{"formula": "surface reaction RuO₄_ads → RuO₃_ads + O_ads on Ru(0001) with 11.8 × 10¹⁴ cm⁻² of preadsorbed Si", "case": "1.02 nm² surface supercell", "xc": "harmonic transition-state theory on rev-vdW-DF2", "remark": "this method missed its lab check on clean surfaces' barriers; the layer has a lower arrangement that the search missed; the barrier may be too high, as the path starts above the reactants' lowest state; the saddle has no imaginary mode on a rigid slab; the surface itself rearranges; the layer rearranges into a lower form than its reference; may be too fast, as any rise to the separated fragments isn't counted", "log10 of the reactive sticking probability at 300 °C": 0.0}
{"formula": "elementary step CH₃OH* → CH₃* + OH* on Mo(110) at an F precoverage of 10.7 nm⁻²", "case": "1.12 nm² surface supercell", "xc": "harmonic transition-state theory on optB88-vdW//rev-vdW-DF2", "remark": "the same calculation in rev-vdW-DF2 missed its lab check on clean surfaces' barriers; the layer has a lower arrangement that the search missed; counts from the reactant's rearranged layer; the top may be too high, as its layer is in a higher form than the reactant's; any barrier to entering the layer is left out", "log10(reaction probability per collision from the gas) at 300 °C, site blocking by the layer ignored": -3.3}